DFT results

## H diffusion along the Σ7 (321)[-111] symmetric tilt grain boundary in fcc Rh
GGA-PBEsol results
remark: the same calculation in r2SCAN missed its lab check
energy difference between substitutional H and the most stable state of H there: 0.90 eV
relative stability of the H interstitial (energy above the lowest-energy H state there): 0.00 eV